Pd7 W1 in I4/mmm, Au_Pd center (next to 8 Pd and 4 W), on 1 of 28 sublattice sites | r2SCAN | substitution energy: 0.71 eV
zinc blende BP, Sb_B center, on 1 of 27 sublattice sites | HSE06 (remark: doubtful: it includes the strain energy of another functional's geometry) | substitution energy: 7.22 eV
Ca1 Ga6 Pt4 in P-6m2, Ni_Pt center (10-fold site), on 1 of 12 sublattice sites | r2SCAN+rVV10 (remark: doubtful: it includes the strain energy of another functional's geometry) | substitution energy: 1.07 eV
Ga1 Hf3 N2 in P6_3/mmc, P_N center, on 1 of 16 sublattice sites | r2SCAN+SOC (remark: doubtful: it includes the strain energy of another functional's geometry) | substitution energy: 2.97 eV